Simulation summary

As₂Se₃ (amorphous), one H2 molecule, saddle-point configuration at one amorphous cell's bottleneck, nearest atom 2.39 Å from the bottleneck center in the gas-free matrix, minimum penetrant–matrix distance H–Se 2.46 Å
functional: r2SCAN+rVV10
remark: a learned potential made the glass; a lower path may be missing; the top is approximate, as no saddle converged
net AIM charge on the molecule: -0.03 e
molecular bond distance d_mol: 0.749 Å
maximum displacement magnitude among the glass matrix atoms: 0.53 Å
glass-network distortion energy ΔE_dist: 0.21 eV

GeSe₂ (amorphous), one H2 molecule, at rest in the lowest-energy site of one cell, centered 3.56 Å from the nearest atom of the pristine glass, shortest contact H–Se 3.33 Å
functional: r2SCAN+rVV10
remark: a learned potential made the glass
net AIM charge on the molecule: -0.01 e
molecular bond distance d_mol: 0.748 Å
maximum displacement magnitude among the glass matrix atoms: 0.07 Å
glass-network distortion energy ΔE_dist: 0.00 eV

amorphous CaMgSi2O6, one H2 molecule, at one cell's lowest site, centred 2.4 Å from the nearest atom of the undisturbed glass, closest contact H to O 2.18 Å, at rest
functional: r2SCAN+rVV10
remark: a learned potential made the glass
net AIM charge on the molecule: -0.01 e
molecular bond distance d_mol: 0.750 Å
maximum displacement magnitude among the glass matrix atoms: 0.20 Å
glass-network distortion energy ΔE_dist: 0.05 eV

TiSi₂O₆ (amorphous), one CO molecule, at one cell's bottleneck, in a ring of 3 Ti, 3 Si and 6 O atoms, centred 2.06 Å from the nearest atom of the undisturbed glass, closest contact C to O 2.52 Å, at the transition state
functional: r2SCAN+rVV10
remark: a learned potential made the glass
net AIM charge on the molecule: -0.04 e
molecular bond distance d_mol: 1.141 Å
maximum displacement magnitude among the glass matrix atoms: 0.50 Å
glass-network distortion energy ΔE_dist: 0.46 eV